A neutral zirconium-on-tantalum antisite in Nb2 Ta1 Zr1 [P4/mmm, no. 123] (32-atom simulation cell) was studied in MGGAC, where its density of states within about 0.4 eV of the Fermi level equals 1.385 states/eV per atom.
The (101) surface of Mo4BSi [P4/mcc] (9.2 Å film) was studied in PBEsol, where its surface energy equals 2.87 J/m².
Ca1 Cu2 Ga1 Ge1 [Imm2, no. 44] was studied in MS-PBEl, where its density of states within about 0.4 eV of the Fermi level equals 0.365 states/eV per atom.
Within HSE06, a (110) film of CdSiSb2 (about 9 Å thick (on the ordered crystal's own axes)) is found to have an ionization energy of 4.98 eV.
A neutral vacant aluminum site (site 2 of 3) in Al3 As5 Ga3 Sb1 [Pm, no. 6] (supercell size: 24 atoms, reference: pure elements) was studied in r2SCAN (remark: doubtful), where its formation energy equals 2.82 eV.
Within SOGGA11, ordered W0.25Mo0.75S0.25Se1.75 [Pm, no. 6] is found to have a computed widest gap near the Fermi level of 1.121 eV and a computed gap between filled and empty levels of 1.121 eV.
The (010) surface of Ti2VN3 [P21/m] (8.8 Å film) was studied in PBEsol, where its density of states within about 0.2 eV of the Fermi level equals 0.467 states/eV per atom.
Bi substituting for As in Li4SrAs2 [R-3m] (1 in 14) was studied in HSE06 (remark: doubtful: it includes the strain energy of another functional's geometry), where its substitution energy equals 0.96 eV.
the Fr1 Li1 Mg1 Te2(100) surface [I-4m2, no. 119] (11.5 Å thick) was studied in r2SCAN (remark: doubtful: the cells may differ in a second way, such as a distortion that only some of them made, so their differences needn't come from the stated change), where its electron affinity equals 2.57 eV.
A silicon-on-carbon substitution in C1 V3 [Cmcm, no. 63] (sublattice concentration 1/6) was studied in PBEsol, where its substitution energy equals 1.20 eV.
Within B3PW91, Pt1 Se1 [P4_2/m, no. 84] is found to have a computed band gap of 1.25 eV.
The (110) surface of YAgCu [I4mm] (10.0 Å film) was studied in r2SCAN, where its density of states within about 0.2 eV of the Fermi level equals 0.501 states/eV per atom.
Within OFR2, an indium-on-niobium substitution in Au2 Nb1 [P6/mmm, no. 191] (sublattice concentration 1/9) (remark: doubtful: it includes the strain energy of another functional's geometry) is found to have a substitution energy of 1.03 eV.
Within r2SCAN, the Co2 Fe3 Pd1(110) surface [P4/mmm, no. 123] (3.8 Å thick) is found to have a density of states within about 0.2 eV of the Fermi level of 0.495 states/eV per atom, a spin polarisation near the Fermi level of -48.57 % and a largest spin moment on one atom of 3.251 μB.
Within PBEsol, a neutral barium-on-vanadium antisite (6-fold site) in Ba2 O9 V5 [P4/mmm, no. 123] (32-atom simulation cell) is found to have a density of states within about 0.4 eV of the Fermi level of 0.325 states/eV per atom.
A neutral vacant strontium site (16-fold site) in Pt3 Sr1 [R-3m, no. 166] (supercell of 36 atoms, under platinum-rich conditions) was studied in PET-OMAD-S (machine-learned potential), where its formation energy equals 0.94 eV.